[r2SCAN0] SnGe4SiN8 (space group I-4, tetragonal), Al replacing Ge, on 1 of 8 sublattice sites: theoretical gap between filled and empty levels = 2.437 eV, net spin moment of the cell = 1 μB, largest spin moment on one atom = 0.643 μB
[HSE06] V2MoAu (space group P4/mmm), (110) surface, 6.6 Å film: density of states within about 0.2 eV of the Fermi level = 0.712 states/eV per atom
[HISS] Y2IrNi3Ga4 (space group C222): density of states within about 0.4 eV of the Fermi level = 0.424 states/eV per atom
[r2SCAN+D3(BJ)] In2S3 (space group R-3c), Ag substituting for In, 1 in 16: substitution energy = 3.16 eV
[HSE06] Ge2SbPTe6 (space group Pm, monoclinic) (remark: doubtful: it includes the strain energy of another functional's geometry): formation energy = 0.05 eV per atom
[HSE06] RbBeI3 (space group C2/m, monoclinic), neutral Xe interstitial, 30-atom simulation cell: theoretical widest gap near the Fermi level = 4.742 eV, theoretical gap between filled and empty levels = 4.742 eV
[N12] CuGePSe (space group R3m), neutral P-on-Se antisite, 28-atom cell, from the pure elements (remark: doubtful: it includes the strain energy of another functional's geometry): formation energy = 0.69 eV
[HSE06] CuCd2GaS4 (space group Cm, monoclinic), neutral vacant Cu site, supercell size: 32 atoms, reference: pure elements (remark: doubtful: it includes the strain energy of another functional's geometry): formation energy = 1.78 eV
[PET-MAD-S 1.6 (machine-learned potential)] YCuZn (space group P-62m): formation energy = -0.38 eV per atom
[HSE06] Pd8SnSb2 (space group C2/m), (110) surface, 7.8 Å film: work function = 4.59 eV
[LDA] rocksalt USb(001) surface, 18.3-Å-thick slab: density of states within about 0.2 eV of the Fermi level = 3.761 states/eV per atom, spin polarisation near the Fermi level = 84.13 %, largest spin moment on one atom = 2.226 μB
[BEEF-vdW] InAl4PAs4 (space group Imm2, orthorhombic), neutral P-on-In antisite defect, 50-atom simulation cell: theoretical widest gap near the Fermi level = 0.722 eV, theoretical gap between filled and empty levels = 0.429 eV